Computed values

ordered Ta0.75Nb0.25C (space group Cmmm, orthorhombic), V(Ta)× (site 1 of 2), supercell size: 32 atoms, reference: pure elements by PBEsol (remark: doubtful: it includes the strain energy of another functional's geometry) → formation energy 4.90 eV